rev-vdW-DF2 gives the reaction Rh(CH2CHCH2)(CO)2* → Rh(CH2CHCH2)(CO)* + CO* on Al/Rh-terminated RhAl(110) precovered with 2.0 CH3CH(CH2)CH3 per nm² (1.01 nm² cell) (remark: the layer rearranges into a higher form than its reference, and a lower one may exist) a Rh–C distance in the transition state, breaking bond of 2.60 Å, a magnitude of the imaginary vibrational wavenumber at the saddle point, slab kept rigid of 81 cm⁻¹, a Bader charge on the adsorbate in the transition state (net) of -0.77 e and a ΔZPE‡ (forward) of 0.00 eV.
rev-vdW-DF2 gives the reaction 3 HfI4(g) + 4 (CH3)2NNH2(g) → Hf3N4(s) + 4 CH3NCH2(g) + 12 HI(g) (remark: this method missed its lab check, putting depositions too far uphill) an electronic contribution to the reaction energy of 5.12 eV, a thermodynamic driving force as ΔG of reaction at 200 °C, each gas at 1 bar of -2.48 eV, a thermodynamic driving force as ΔG of reaction at 300 °C, each gas at 1 bar of -3.66 eV and a thermodynamic driving force as ΔG of reaction at 400 °C, each gas at 1 bar of -4.85 eV.
rev-vdW-DF2 predicts that the reaction Ru(Me-amd)2(CO)2* → Ru(Me-amd)2(CO)* + CO* on Ru(10-15) precovered with 5.9 CH3 per nm² (1.69 nm² cell, Me-amd: N,N'-dimethylacetamidinate) (remark: this method missed its lab check on clean surfaces' barriers; the saddle has no imaginary mode on a rigid slab; the layer rearranges into a higher form than its reference, and a lower one may exist; the search may have missed a lower arrangement of the layer) has an E_TS relative to the gas-phase reactant of -1.59 eV and a ΔΔE_TS (covered − clean, each vs. gas phase) of 3.63 eV.
RPBE on r²SCAN geometries gives Hf diffusion by exchange with a vacancy in cubic cobalt disilicide in Fm-3m, cubic (begun from Hf on an Co site and an Co vacancy, lowest pair configuration with Hf relocated to an Si site) (remark: not checked against measurements; a structure wasn't relaxed in its final electronic state; the host rearranges differently round the pair and the lone vacancy) an impurity–vacancy binding energy (positive if attractive) of 1.23 eV.
harmonic transition-state theory on RPBE//rev-vdW-DF2 gives the reaction Mo(PhEt)2* → Mo(cyclo[C(CHCH3)CHCHCHCHCH])(PhEt)* + H* on Mo(110) precovered with 0.6 PhEt per nm² (1.75 nm² cell, PhEt: ethylbenzene) (remark: may be too fast, as any rise to the separated fragments isn't counted; the reactant is unbound in this method, so this means little) a log10 of the forward rate constant in s⁻¹ at 200 °C of 9.4, a log10 of the forward rate constant in s⁻¹ at 300 °C of 10.2 and a log10 of the forward rate constant in s⁻¹ at 400 °C of 10.7.
HSE06 gives C on O's site next to interstitial H in α-Al2O3 in R-3c (net spin 1 μB at charge 0 and 0 μB at charge -1) (remark: such barriers missed their lab check, and real ones can be far lower) a classical electron capture barrier at charge 0 from the configuration coordinate diagram of 1.78 eV, a Marcus barrier for electron capture in charge state 0 of 1.38 eV, a ΔE_b for hole capture, q = -1 (classical, from potential energy curves along the configuration coordinate) of 1.49 eV and a Marcus hole-capture barrier, q = -1 of 0.67 eV.
RPBE gives magnesium atom replacing aluminum at the Σ3 [1-10](111) symmetric tilt grain boundary in IrAl of CsCl type (0.62 nm² per solute atom) (remark: not checked against measurements) an E_seg at the most stable segregation site, relative to a substitutional site in bulk IrAl (negative if bound) of -0.16 eV.
optB88-vdW on rev-vdW-DF2 geometries predicts that an ordered monolayer of the carboxylic acid C12H24O3 (R-COOH → RCOO* + ½ H2, R = 11-hydroxyundecyl) on unmodified RuAl (110) surface (coverage 3.99 molecules nm⁻², 1 per surface cell) (remark: this kind of calculation missed its lab check; r2SCAN+rVV10's magnetism here may be an artefact; such changes were mostly too negative; noisy by about 0.05 eV) has a change in work function after coating (Δφ) of -1.03 eV.
RPBE predicts that diffusion of the interstitial B along the (211) twin boundary in θ-CuAl2 (remark: not checked against measurements) has a migration barrier along [01-1] of 1.16 eV, an in-plane migration barrier perpendicular to [01-1] of 1.16 eV, a lowest-direction migration energy relative to bulk of 0.90 eV and a migration barrier in the easiest direction minus the bulk's, plus the segregation energy of 0.38 eV.
PBE0-D3(BJ)/SMD//B3LYP-D4 with no outer waters predicts that the aqueous conversion of [Mn(SO4)(H2O)5]⁺ (octahedral, quintet, ligand bound by 1 sulfuryl O) to [Mn(SO4)(H2O)4]⁺ (octahedral, quintet, ligand bound by 2 sulfuryl O) (balanced by liquid water; ligand, in any protonation state: sulfate) (remark: not checked against measurements) has a ΔG° at 25 °C of -2.3 kJ/mol.
harmonic transition-state theory on RPBE//rev-vdW-DF2 predicts that the splitting of surface-bound Si3H8 into adsorbed SiH3SiH2SiH2 and one hydrogen adatom on the silicon-terminated (110) face of Mo3Si precovered with 7.4 bromine atoms per square nanometer (slab cell with a surface area of 1.35 nm²) (remark: it may split as it lands; the layer rearranges into a higher form than its reference, and a lower one may exist; only an estimate, as no saddle converged; the reactant is unbound in this method, so this means little) has a log10 of the forward rate constant in s⁻¹ at 200 °C of -10.8, a log10 of the forward rate constant in s⁻¹ at 300 °C of -7.0 and a log10 of the forward rate constant in s⁻¹ at 400 °C of -4.4.
PBE0-D3(BJ)/SMD//B3LYP-D4 with no outer waters predicts that the conversion of aqueous [Fe(H3SiO4)(H2O)5]⁺ and H3SiO4⁻ into dissolved [Fe(H3SiO4)2(H2O)4] plus H2O (ligand, in any protonation state: silicate) (remark: the same calculation in ωB97M-V/SMD missed its lab check; the method's mean absolute error on like measurements is 10.0 log units) has a log₁₀ K_bind (25 °C) of 7.2.
TASK on r²SCAN+rVV10 geometries gives 2H-MoSe2 (P63/mmc) substitutionally doped with phosphorus to 5.0×10²⁰ cm⁻³ (1.56% of the selenium sites) (neutral dopants periodically arranged in the layered bulk, cell fixed to the undoped r2SCAN+rVV10 one, spin-orbit interaction omitted) (remark: not checked against measurements) a spin magnetic moment per dopant atom of 0.11 μB, a P local moment of 0.02 μB and a magnetic moment μ_NN on the neighbors of P of 0.04 μB.
HSE06 (relaxed in HSE06) gives F on O's site in amorphous In-Ga oxide (In:Ga = 1:5) (at an O site originally bonded to Ga at 1.87 Å, Ga at 1.91 Å, Ga at 1.92 Å) (remark: a learned potential made the glass; not checked against measurements; one site in one model; includes a lasting rearrangement of the glass) a Fermi level, counted upwards from the conduction band minimum, at which the ion takes two electrons and parts into a neutral O vacancy and a distant ion (charge +1) of 0.26 eV.
r2SCAN gives C trapped at a vacancy of V in V2N in P-31m (C next to 6 V, host N displaced off the lattice sites) a nearest C–V separation of 1.94 Å, a C distance to the closest unrelaxed V site (occupied sites only) of 1.87 Å, a shortest C–V_N distance of 2.1 Å and a C displacement from the center of the nearest V vacancy of 3.6 Å.
r²SCAN on HSE06 geometries predicts that Ti on the Si site adjacent to a Si-on-C antisite defect in 4H-silicon carbide in P6_3mc, hexagonal (4H polytype, charge +3, spin 1/2, on the quasi-cubic site of C and the quasi-cubic site of Si, about Cs symmetry, nucleus: Si with 4 C at 1.88 to 1.91 Å, 5.08 Å from the atom with the most spin, mean of 2 alike) (remark: the ground state is unsure) has an atomic spin population (Voronoi partitioning) of 0.014 electrons.